crystal & case & functional & remark & q_Si (IAO, ground state) [e] \\
\hline
SiO$_{2}$-covered Si(001) & Si atom (bonded to 3 O at 1.62 to 1.63 Å and 1 Si at 2.48 Å; 1.2 Å from the defect's centre; 4.9 Å into the amorphous SiO2 from the interface) at an O vacancy (charge 0; 3.9 Å into the amorphous SiO2 from the interface) in a stack & DFT-HSE06 & one small model of the interface & 1.39 \\